DFT results

crystal	symmetry	case	functional	result
calcite-type InBO3	-	temperature: 300, bands: hse06, carriers: holes, doping: 19	perturbation theory (r²SCAN)	high-frequency dielectric constant ε∞ used in the AMSET calculation 3.4
trigonal BaAlGeH	P3m1, #156	temperature: 300, bands: hse06, carriers: holes, doping: 19	perturbation theory (r²SCAN)	high-frequency dielectric constant ε∞ used in the AMSET calculation 12.4
orthorhombic SiP2	Pbam	temperature: 300, bands: hse06, carriers: holes, doping: 19	perturbation theory (r²SCAN)	high-frequency dielectric constant ε∞ used in the AMSET calculation 7.6
Cu3VSe4	P-43m	-	perturbation theory (r²SCAN)	high-frequency dielectric constant ε∞ used in the AMSET calculation 7.7
ZnBe2S3	Pmn21	temperature: 300, bands: hse06, carriers: holes, doping: 19	perturbation theory (r²SCAN)	high-frequency dielectric constant ε∞ used in the AMSET calculation 5.1
orthorhombic ZnBe4S5	Cmc21, #36	temperature: 300, bands: hse06, carriers: holes, doping: 19	perturbation theory (r²SCAN)	high-frequency dielectric constant ε∞ used in the AMSET calculation 5.1
KAuS	Cmcm	temperature: 300, carriers: holes, doping: 19	DFT (r2SCAN)	high-frequency dielectric constant ε∞ used in the AMSET calculation 4.3; static dielectric constant used in AMSET 9.8; effective polar phonon energy 16 meV; longitudinal (P-wave) modulus fed into AMSET 30 GPa
rhombohedral LiCu3O2	R-3m, #166	temperature: 300, bands: hse06, carriers: holes, doping: 19	perturbation theory (r²SCAN)	high-frequency dielectric constant ε∞ used in the AMSET calculation 6.6